Simulation summary

Within HSE06 ΔSCF on r²SCAN+rVV10 geometries, a C atom (bonded to 2 H and 2 C; one of 2 alike) of intact adsorbed Ru(EtCp)2 on amorphous HfO2 bearing 6.7 fluorine atoms per square nanometer (coverage 0.84 per nm²) (remark: its lab check passed, but had no case like this; one small patch, and a learned potential made the glass; the surface is metastable, as it has a lower form) is found to have a C 1s BE (vs. E_vac of the adsorbate-free surface, one-point calibration to experiment) of 290.26 eV.
Within r²SCAN ΔSCF on r²SCAN+rVV10 geometries, a C atom (bonded to O and Co; C-O 1.14 Å, C-Co 1.78 Å; one of 3 alike) of intact adsorbed dicobalt hexacarbonyl tert-butylacetylene on clean (0001)-oriented α-Al2O3 surface (coverage 0.73 per nm²) (remark: its lab check passed, but had no case like this; a bond of the surface opens; less sure, as electrons probably drifted into a level that the hole pulls down) is found to have a C 1s BE (vs. E_vac of the adsorbate-free surface, one-point calibration to experiment) of 293.15 eV.
Within r²SCAN ΔSCF on r²SCAN+rVV10 geometries, a C atom (in C3H9OSi; bonded to 2 H, O and C) of the adsorbed product of the step O-H* + SiHMe(OEt)2 → O-SiHMe(OEt)* + EtOH on a-SiO2 (4.1 OH/nm²) (coverage 0.69 per nm²) (remark: its lab check passed, but had no case like this; one small patch, and a learned potential made the glass; the surface is metastable, as it has a lower form; the product may have lower forms) is found to have a C 1s BE (vs. E_vac of the adsorbate-free surface, one-point calibration to experiment) of 292.14 eV.
Within PBEsol ΔSCF on r²SCAN+rVV10 geometries, a C atom (in a molecule with no bond to the surface; bonded to 2 C and Si) of intact adsorbed SiPh(OMe)3 on β-Si3N4(0001) with 6.0 NH2 and 6.0 NH per nm² (coverage 0.67 per nm²) (remark: its lab check passed, but had no case like this; less sure, as electrons probably drifted into a level that the hole pulls down) is found to have a C 1s BE (vs. E_vac of the adsorbate-free surface, one-point calibration to experiment) of 289.01 eV.